DFT results

| formula | system | functional | remark | result |
|---|---|---|---|---|
| the reaction Rh(hfac)* → Rh(CF3C(O)CC(CF3)O)* + H* on Rh(100) | hfac: hexafluoroacetylacetonate | rev-vdW-DF2 | this method missed its lab check; a bond is so stretched that an adsorbate may be little more than its pieces; the barrier may be far too high, as the path may not begin at the reactant's lowest pose | forward barrier E_a,fwd, referenced to the adsorbed reactant 0.81 eV |
| cleavage of CH3C(CH2)CH2* into CH3C(CH)CH2* and H* on the Al/Cu-terminated (101) surface of θ-phase CuAl2 | - | optB88-vdW//rev-vdW-DF2 | the same calculation in rev-vdW-DF2 missed its lab check; the surface itself rearranges | forward barrier E_a,fwd, referenced to the adsorbed reactant 1.25 eV |
| step Mo((CH3)3CN)2(N(CH3)2)2* ⟶ Mo(CH3C(CH2)(CH3)N)((CH3)3CN)(N(CH3)2)2* + H* over Mo(321) bearing 5.4 × 10¹⁴ CO cm⁻² | supercell area of 1.67 nm² | r2SCAN+rVV10//rev-vdW-DF2 | the same calculation in rev-vdW-DF2 missed its lab check on clean surfaces' barriers | forward barrier E_a,fwd, referenced to the adsorbed reactant 0.66 eV; TS energy vs. gas-phase reactant -3.10 eV; coverage-induced shift of the transition-state energy from its clean-surface value, both relative to the gas phase 1.63 eV |
| reaction Al(dmap)(CH3)* → Al(CH3)* + dmap* on Al-terminated NiAl(100) | dmap: 1-dimethylamino-2-propoxide | RPBE//rev-vdW-DF2 | the barrier may be far too high, as the path may not begin at the reactant's lowest pose; DFT didn't follow the whole path | forward barrier E_a,fwd, referenced to the adsorbed reactant 0.59 eV |
| dissociation of adsorbed CH3CH(CH2)NCCH3 into adsorbed CH3C(CH2)NCCH3 and H on the Co/Si-terminated CoSi2(110) surface | - | r2SCAN+rVV10//rev-vdW-DF2 | the same calculation in rev-vdW-DF2 missed its lab check | forward barrier E_a,fwd, referenced to the adsorbed reactant 0.96 eV |
| elementary step Ir(CH2CHCHCH2)* + * → Ir(CH2CHCHCH)* + H* on Ir(100) | - | optB88-vdW//rev-vdW-DF2 | the same calculation in rev-vdW-DF2 missed its lab check | forward barrier E_a,fwd, referenced to the adsorbed reactant 0.54 eV |
| HCOOH(ads) → CHOH(ads) + O(ads) on chd-precovered (1.3 nm⁻²) Ru(0001) | 1.59 nm² cell, chd: 1,3-cyclohexadiene | RPBE//rev-vdW-DF2 | the search may have missed a lower arrangement of the layer | forward barrier E_a,fwd, referenced to the adsorbed reactant 0.89 eV |
| Rh(CH2CHCH2)(CO)2* → Rh(CO)2* + CH2CHCH2* on the Al/Rh-terminated RhAl(110) surface with 15.8 preadsorbed Al atoms/nm² | supercell area of 1.01 nm² | rev-vdW-DF2 | this method missed its lab check on clean surfaces' barriers; the surface itself rearranges; DFT didn't follow the whole path; the saddle is mainly another motion than the bond's breaking | forward barrier E_a,fwd, referenced to the adsorbed reactant 0.26 eV; TS energy vs. gas-phase reactant -1.77 eV |
| reaction Ti(N(CH3)2)2Cl2* → Ti(N(CH3)2)Cl2* + N(CH3)2* on Si-terminated C54-TiSi2(111) precovered with 8.8 Si per nm² | supercell area of 1.36 nm² | RPBE//rev-vdW-DF2 | DFT didn't follow the whole path; the reactant is unbound in this method, so this means little | forward barrier E_a,fwd, referenced to the adsorbed reactant 0.35 eV |
| forward step Al(Me-amd)* → Al* + Me-amd* over Al/Ru-terminated RuAl(110) | Me-amd: N,N'-dimethylacetamidinate | optB88-vdW//rev-vdW-DF2 | the same calculation in rev-vdW-DF2 missed its lab check; DFT didn't follow the whole path | forward barrier E_a,fwd, referenced to the adsorbed reactant 0.84 eV |
| the reaction CC(O)CHC(CF)O* → CC(O)CHC(C)O* + F* on Al/Cu-terminated η2-CuAl(001) (axes b < c < a) | - | r2SCAN+rVV10//rev-vdW-DF2 | the same calculation in rev-vdW-DF2 missed its lab check; the surface itself rearranges | forward barrier E_a,fwd, referenced to the adsorbed reactant 0.29 eV |
| the reaction Hf(CH3O)(MeCp)2(CH3)(NH2)* → Hf(CH3O)(MeCp)2(NH2)* + CH3* on Hf/N-terminated HfN(100) | - | r2SCAN+rVV10//rev-vdW-DF2 | the same calculation in rev-vdW-DF2 missed its lab check; only an estimate, as no saddle converged | forward barrier E_a,fwd, referenced to the adsorbed reactant 1.01 eV |